Calculated properties

Pb9TiO11 (space group P4), -2.25% biaxial strain in the (001) plane, other dimensions held
functional: PBE+D3(BJ)
hole conductivity effective mass (directional harmonic mean): 1.516 mₑ
strain energy: 10.24 meV/atom
half-trace of the in-plane stress tensor (compression negative): -3.805 GPa